Computed values

Within DFT (r2SCAN), a (100) slab of Sn2Li7 (Cmmm, orthorhombic) (2 Li termination above Li3Sn) is found to have a tensile surface stress averaged over directions of 0.3 N/m.
The (100) surface of CoC2O4·2H2O (C2/c) (ending in H over O) was studied in r²SCAN+U+rVV10, where its tensile surface stress averaged over directions equals 0.1 N/m.